Calculated properties

An O atom (bonded to 2 Ga and 1 Zn; 3.49 Å from the defect) at an O vacancy holding one H (charge +1; as H on metal; the missing O was bonded to 1 In and 3 Zn; nearest metals Zn at 1.8 Å, Zn at 2.0 Å, In at 2.2 Å, Zn at 2.6 Å and Ga at 3.3 Å) in amorphous InGaZnO4 (a-InGaZnO4) was studied in DFT-r2SCAN (remark: not checked against measurements; a learned potential made the glass; without the cell's charged background, about 0.2 eV higher per unit of positive charge; with the core hole its sign may differ), where its initial-state contribution to the O 1s binding energy shift from the average over O atoms in the defect-free film equals 0.13 eV and its O 1s BE shift (initial state only, same atom, defective minus pristine) equals 0.05 eV.